Computed values

Crystal; Space group; System; Theory; Result
Mg2CdZn2Se5; I-4m2; -; HISS; computed lowest direct band-gap energy E_dir 2.844 eV
Sr3Zn2Sn4; C2/m; (010) surface, 9.3 Å film; DFT-HSE06; computed E_g 0.00 eV
RuRhAlSi; F-43m; -; DFT-PBEsol; V/N 12.7 Å³ per atom
Cd3HgSe4; Pmn21; -; DFT-PBEsol; V/N 28.3 Å³ per atom